Simulation summary

- PdAuIn3 [P2/c], 2 + 2 superlattice: r²SCAN mean Pd–neighbor distance (11 nearest neighbors) 2.933 Å, mean Au–neighbor distance (11 nearest neighbors) 3.017 Å